ordered LiSn0.5Ge0.5Se0.5S1.5 in Cm, #8 by SevenNet-l3i5 (machine-learned potential) (remark: doubtful: the cell and its end members may not have kept one structure) → energy of mixing from Li2SnGeS4 and Li2SnGeSe4 in the Cm structure 5.236 meV/atom